Simulation summary

We ran r2SCAN+rVV10 on tetragonal ordered Cd$_{0.5}$Zn$_{0.5}$Sb$_2$ in No. 76 (temperature: 300) and found that its lattice thermal conductivity along c at 300 K by the Boltzmann equation in r2SCAN is 3.11 W/(m K).

When tetragonal Zn$_3$BeS$_4$ in No. 121 (temperature: 300) is calculated with r²SCAN, the lattice thermal conductivity along c at 300 K by the Boltzmann equation in r2SCAN is 19.74 W/(m K) and the rise in the lattice thermal conductivity in r2SCAN at 300 K with one isotope of each element is 6.4 %.

We ran r²SCAN on orthorhombic MgAl$_2$GeN$_4$ in No. 31 (temperature: 300) and found that its lattice thermal conductivity along c at 300 K by the Boltzmann equation in r2SCAN is 93.43 W/(m K).

When cubic ordered BeTe$_{0.25}$Se$_{0.75}$ in No. 215 (temperature: 300) is calculated with r²SCAN, the lattice thermal conductivity along c at 300 K by the Boltzmann equation in r2SCAN is 46.94 W/(m K).